DFT results

At the vdW-DF-cx level, trigonal ZrPtSe₄ (space group #164) (+1.6% biaxial strain parallel to (0001), zero out-of-plane strain) shows a D(E) averaged from about 0.2 eV below to about 0.2 eV above EF of 0.137 states/eV per atom.
At the DFT-r2SCAN level, tetragonal Th₂Cu (space group #140) (remark: doubtful) shows a D(E) averaged from about 0.2 eV below to about 0.2 eV above EF of 1.060 states/eV per atom.
At the vdW-DF-cx level, B20 NiSi (space group P213) (+2% uniaxial strain along [001]) shows a D(E) averaged from about 0.2 eV below to about 0.2 eV above EF of 0.331 states/eV per atom.
At the DFT-PBE level, trigonal In₂AlN₂As (space group #156) shows a D(E) averaged from about 0.2 eV below to about 0.2 eV above EF of 0.208 states/eV per atom.
According to DFT-PBEsol, hexagonal BaAlSi (space group #187) (-1% (0001) biaxial strain) has a D(E) averaged from about 0.2 eV below to about 0.2 eV above EF of 0.572 states/eV per atom, a mean magnitude of the group velocity on the Fermi surface of 4.258 10⁵ m/s, a strain energy of 2.573 meV atom⁻¹ and a ⟨σ∥⟩ (tension positive) of -1.496 GPa.
At the DFT (LDA) level, hexagonal TiNbN₂ (space group #187) (uniaxial strain ∥ [0001]: +3%) shows a D(E) averaged from about 0.2 eV below to about 0.2 eV above EF of 0.430 states/eV per atom and a mean magnitude of the group velocity on the Fermi surface of 3.653 10⁵ m/s.
At the LAK level, tetragonal TaTiRu₂ (space group #123) (-1.5% (100) biaxial strain) shows a D(E) averaged from about 0.2 eV below to about 0.2 eV above EF of 0.601 states/eV per atom.
At the LAK level, trigonal W₄MoCAs₄ (space group #156) (-1.5% (11-20) biaxial strain) shows a D(E) averaged from about 0.2 eV below to about 0.2 eV above EF of 0.338 states/eV per atom.